Computed values

crystal	space group	theory	result
CeEuAl$_2$O$_6$	Imm2, No. 44	r2SCAN	plasma energy ħω_p 0.52 eV; √⟨v_F²⟩ 0.27 ×10⁵ m/s; ρλ 70.8 ×10⁻¹⁶ Ω m²; lowest plasma frequency ω$_p$ 0.44 eV; maximum plasma frequency 0.63 eV; ρλ along the most favorable axis 56.7 ×10⁻¹⁶ Ω m²
HfTiPt2	Amm2	r2SCAN	plasma energy ħω_p 3.49 eV; √⟨v_F²⟩ 4.48 ×10⁵ m/s; ρλ 19.1 ×10⁻¹⁶ Ω m²; lowest plasma frequency ω$_p$ 2.73 eV; maximum plasma frequency 4.38 eV; ρλ along the most favorable axis 12.6 ×10⁻¹⁶ Ω m²
TiV2Ru	Immm	r2SCAN	plasma energy ħω_p 5.29 eV; √⟨v_F²⟩ 5.19 ×10⁵ m/s; ρλ 9.47 ×10⁻¹⁶ Ω m²; lowest plasma frequency ω$_p$ 4.30 eV; maximum plasma frequency 5.73 eV; ρλ along the most favorable axis 7.70 ×10⁻¹⁶ Ω m²
Nb$_7$P$_4$	C2/m, No. 12	r2SCAN	plasma energy ħω_p 2.62 eV; √⟨v_F²⟩ 2.81 ×10⁵ m/s; ρλ 21.8 ×10⁻¹⁶ Ω m²; lowest plasma frequency ω$_p$ 2.42 eV; maximum plasma frequency 2.95 eV; ρλ along the most favorable axis 18.0 ×10⁻¹⁶ Ω m²
Er$_4$Rh$_7$Sb$_6$	Im$\bar{3}$m, No. 229	r2SCAN	plasma energy ħω_p 2.60 eV; √⟨v_F²⟩ 3.34 ×10⁵ m/s; ρλ 24.7 ×10⁻¹⁶ Ω m²
ZnGa$_{14}$Sn	P4/mmm, No. 123	r2SCAN	plasma energy ħω_p 10.35 eV; √⟨v_F²⟩ 14.6 ×10⁵ m/s; ρλ 7.09 ×10⁻¹⁶ Ω m²; lowest plasma frequency ω$_p$ 10.14 eV; maximum plasma frequency 10.77 eV; ρλ along the most favorable axis 6.56 ×10⁻¹⁶ Ω m²
FeNi$_4$	Immm, No. 71	r2SCAN	plasma energy ħω_p 6.52 eV; √⟨v_F²⟩ 4.21 ×10⁵ m/s; ρλ 7.36 ×10⁻¹⁶ Ω m²; lowest plasma frequency ω$_p$ 6.00 eV; maximum plasma frequency 7.42 eV; ρλ along the most favorable axis 4.71 ×10⁻¹⁶ Ω m²
Ta$_8$NbMo$_2$	C2/m, No. 12	r2SCAN	plasma energy ħω_p 5.47 eV; √⟨v_F²⟩ 4.53 ×10⁵ m/s; ρλ 8.17 ×10⁻¹⁶ Ω m²; lowest plasma frequency ω$_p$ 5.08 eV; maximum plasma frequency 5.87 eV; ρλ along the most favorable axis 7.33 ×10⁻¹⁶ Ω m²
SrPdPtSi2	I-4m2	r2SCAN	plasma energy ħω_p 5.33 eV; √⟨v_F²⟩ 6.35 ×10⁵ m/s; ρλ 11.5 ×10⁻¹⁶ Ω m²; lowest plasma frequency ω$_p$ 5.23 eV; maximum plasma frequency 5.38 eV; ρλ along the most favorable axis 10.5 ×10⁻¹⁶ Ω m²
Ca2MgPd3	R-3m	r2SCAN	plasma energy ħω_p 4.71 eV; √⟨v_F²⟩ 7.35 ×10⁵ m/s; ρλ 17.0 ×10⁻¹⁶ Ω m²; lowest plasma frequency ω$_p$ 4.35 eV; maximum plasma frequency 5.36 eV; ρλ along the most favorable axis 13.8 ×10⁻¹⁶ Ω m²
SrIr$_2$In$_3$	Cmcm, No. 63	r2SCAN	plasma energy ħω_p 3.29 eV; √⟨v_F²⟩ 4.52 ×10⁵ m/s; ρλ 22.8 ×10⁻¹⁶ Ω m²; lowest plasma frequency ω$_p$ 2.78 eV; maximum plasma frequency 3.76 eV; ρλ along the most favorable axis 18.0 ×10⁻¹⁶ Ω m²
Pt$_2$CuGe$_4$	R$\bar{3}$m, No. 166	r2SCAN	plasma energy ħω_p 5.96 eV; √⟨v_F²⟩ 8.04 ×10⁵ m/s; ρλ 11.7 ×10⁻¹⁶ Ω m²; lowest plasma frequency ω$_p$ 4.88 eV; maximum plasma frequency 6.44 eV; ρλ along the most favorable axis 10.2 ×10⁻¹⁶ Ω m²
CaPtInSn	Cmc2$_1$, No. 36	r2SCAN	plasma energy ħω_p 4.20 eV; √⟨v_F²⟩ 7.49 ×10⁵ m/s; ρλ 22.2 ×10⁻¹⁶ Ω m²; lowest plasma frequency ω$_p$ 3.85 eV; maximum plasma frequency 4.79 eV; ρλ along the most favorable axis 17.1 ×10⁻¹⁶ Ω m²
ScZr$_2$ZnN	P4/mmm, No. 123	r2SCAN	plasma energy ħω_p 3.82 eV; √⟨v_F²⟩ 4.67 ×10⁵ m/s; ρλ 16.1 ×10⁻¹⁶ Ω m²; lowest plasma frequency ω$_p$ 3.80 eV; maximum plasma frequency 3.84 eV; ρλ along the most favorable axis 15.3 ×10⁻¹⁶ Ω m²
YAu$_2$Zn	Pnma, No. 62	r2SCAN	plasma energy ħω_p 4.15 eV; √⟨v_F²⟩ 4.83 ×10⁵ m/s; ρλ 14.7 ×10⁻¹⁶ Ω m²; lowest plasma frequency ω$_p$ 2.97 eV; maximum plasma frequency 4.77 eV; ρλ along the most favorable axis 11.3 ×10⁻¹⁶ Ω m²
Fe$_2$NiRh	I4/mmm, No. 139	r2SCAN	plasma energy ħω_p 6.17 eV; √⟨v_F²⟩ 4.76 ×10⁵ m/s; ρλ 8.21 ×10⁻¹⁶ Ω m²; lowest plasma frequency ω$_p$ 6.04 eV; maximum plasma frequency 6.43 eV; ρλ along the most favorable axis 8.18 ×10⁻¹⁶ Ω m²